Computed values

Calculations on the (11-20) face of rhombohedral ordered Ga0.5Al0.5Sb0.5As0.5 [R3m] (film thickness 8.3 Å) with HSEsol yield a calculated E_gap of 1.4 eV.